DFT results

NbSSe [P63mc, #186], isolated sheet, 1 layer
functional: SevenNet-l3i5 (machine-learned potential)
remark: doubtful: it includes the strain energy of another functional's geometry
E_form: -0.92 eV atom⁻¹

ordered In0.5Ga0.5Sb [P3m1, #156], (11-20) surface plane, 6.7 Å film
functional: DFT (LDA)
IP: 5.04 eV

ordered PdSi0.5Ge0.5 [Pmc21, #26]
functional: DFT-PBEsol
volume: 15.2 Å³/atom

Ni3Fe2 [C2/m, #12]
functional: EAM (force field)
bulk elastic modulus: 240 GPa

NiCrTe2 [P-3m1, #164], (11-20) surface plane, 6.0 Å film
functional: DFT-PBE
remark: doubtful
surface energy γ: 0.51 J/m²

Co5Ni [P2/m], (001) surface, 18.0 Å film
functional: DFT (LDA)
net spin moment: 1.43 μ_B/atom

GeSi5C6 [P3m1, #156], boron dopant on a carbon site (site 6 of 6), 1 in 24
functional: DFT (LDA)
theoretical widest band gap in the vicinity of the Fermi level: 1.337 eV
theoretical HOMO-LUMO gap: 0.000 eV

Sn3S2Se4 [Cm, #8], isolated sheet, 2 layers
functional: PBE+D3(BJ)
remark: doubtful
CBM depth below vacuum: 5.14 eV

K6Cl5Br [C2/m, #12]
functional: DFT-PBEsol
theoretical widest band gap in the vicinity of the Fermi level: 4.711 eV
theoretical HOMO-LUMO gap: 4.711 eV

Pd6GeSi2 [P3, #143], aluminum dopant on a silicon site (site 1 of 2), 1 in 6
functional: DFT-r2SCAN
density of states within about 0.4 eV of the Fermi energy: 0.248 states/eV per atom

CdZnMgO3 [Cm, #8]
functional: r2SCAN+D3(BJ)
CBM effective mass: 0.22 m0

HfTiSi2, (010) film, about 10 Å thick (on the ordered crystal's own axes)
functional: DFT-PBEsol
density of states within about 0.2 eV of the Fermi energy: 0.698 states/eV per atom

MgZnO2 [Cm], neutral O vacancy (site 8 of 8), 32-atom cell
functional: DFT-PBE
average outward relaxation of the first-neighbor shell around the defect: -0.133 Å
max. displacement of host atoms: 0.263 Å

Al3GaIn2P6 [Cm, #8], neutral phosphorus vacancy (site 4 of 4), 36-atom cell, from the pure elements
functional: PET-OMat-S (machine-learned potential)
energy of formation: 2.41 eV

strontium iodide (SrI2) [Pnma, #62], (100) surface plane, 12.6 Å film
functional: DFT-PBE
IP: 6.32 eV

zinc-blende indium nitride, (110) surface plane, 5.3 Å film
functional: DFT-PBE
CBM depth below vacuum: 4.57 eV
expt.: InN (P63mc): electron affinity 5.8 eV (approximate)